{"formula": "orthorhombic LiCu2F5", "sg": "Cmcm, No. 63", "case": "+2.4% strain along the [001] axis, no transverse cell relaxation", "xc": "DFT (PBEsol)", "electronic density of states near the Fermi level (within about 0.4 eV) [states/eV per atom]": 0.399, "spin polarization near the Fermi level [%]": -81.03, "maximum spin magnetic moment on a single atom [Bohr magnetons]": 0.717, "energy difference ΔE with respect to the unstrained lattice [meV/atom]": 2.262, "axial stress under uniaxial loading (tensile positive) [GPa]": 2.467}
{"formula": "monoclinic Pt3PdGe2Si2", "sg": "Pm, No. 6", "case": "uniaxially strained by +1.6% along [100]", "xc": "r2SCAN meta-GGA", "electronic density of states near the Fermi level (within about 0.2 eV) [states/eV per atom]": 0.239, "energy difference ΔE with respect to the unstrained lattice [meV/atom]": 1.960, "axial stress under uniaxial loading (tensile positive) [GPa]": 2.578}